{"compound": "sodium nickel selenide NaNiSe₂", "space_group": "#15", "system": "(001) face, 4.9-Å-thick slab", "method": "DFT-PBE", "calculated electronic band gap [eV]": 0.0}
{"compound": "Ga2AlSb3", "space_group": "Imm2", "method": "HSE06@PBE", "calculated electronic band gap [eV]": 1.1}
{"compound": "hafnium tantalum silicide HfTaSi₂", "space_group": "#166", "system": "(11-20) face, 5.5-Å-thick slab", "method": "DFT-PBEsol", "average nearest-neighbor distance [angstrom]": 2.516, "separation of the film's two opposite outermost atomic planes [angstrom]": 4.055, "separation of the closest pair of atoms [angstrom]": 2.435}
{"compound": "gallium aluminum oxide GaAl₃O₆", "space_group": "#146", "system": "silicon on the aluminum site (site 3 of 3), on 1 of 12 sublattice sites", "method": "DFT (LDA)", "length of lattice vector a [angstrom]": 4.814, "unit-cell parameter c [angstrom]": 13.05, "average distance from the impurity site to the 6 nearest atoms [angstrom]": 1.816, "relative variation of the volume per atom [%]": 1.073}